First-principles data

Formula, Symmetry, Method, Remark, Mixing energy relative to Pb₂TiSnO₆ and Pb₂HfSnO₆ in the P4mm structure [meV per atom]
tetragonal Pb₄HfTiSn₂O₁₂, I4mm, PBEsol, doubtful: the cell and its end members may not have kept one structure, -0.014